DFT results

PBE0-D3(BJ)/SMD//B3LYP-D4 with 12 explicit outer waters run on aqueous equilibrium [Y(H2O)8]³⁺ + C6H5O7³⁻ ⇌ [Y(C6H5O7)(H2O)5] + 3 H2O, ligand, in any protonation state: citrate (remark: the same calculation in ωB97M-V/SMD missed its lab check; the method's mean absolute error on like measurements is 2.2 log units) finished: log K for binding at 25 °C = 16.0
ωB97M(2)//PBE0-D3(BJ) run on the gas-phase reaction Ba(hfac)2 → Ba(hfac) + hfac, hfac: hexafluoroacetylacetonato (remark: not checked against measurements) finished: DH_298 (bond dissociation enthalpy) = 485.6 kJ mol⁻¹